With r2SCAN+rVV10, we obtain for the reaction [C6H6N]* + Hf(MeCp)2Me(OMe) → Me* + [C6H6N]Hf(MeCp)2(OMe)* (Hf(MeCp)2Me(OMe) = methoxo(methyl)bis(methylcyclopentadienyl)hafnium) at a full inhibitor layer of aniline (bound by aniline → C6H6N* + ½ H2; 2.7 per nm²) on bare W(110) (1.48 nm² cell) (remark: an unconfirmed saddle) a reacting Hf···N separation at the transition state of 5.17 Å, a reacting Hf···C separation at the transition state of 3.09 Å, a reacting C···W separation at the transition state of 3.57 Å and a reacting N···W separation at the transition state of 2.41 Å.